DFT results

At the r2SCAN+rVV10 level, BeAl$_{2}$Po$_{4}$ (I$\bar{4}$, no. 82) shows an atomic volume of 31.5 Å³/atom.